Simulation summary

## Ba9Ca3La4Fe8O30 in P1
r2SCAN+U results
V/N: 15.3 Å³ per atom

## In18 S36 Sb5 Tl1 in Pm, #6
HSEsol results
computed electronic band gap E_g with SOC included: 1.15 eV
theoretical density: 4.89 g cm⁻³
decomposition energy (negative if stable): 50 meV atom⁻¹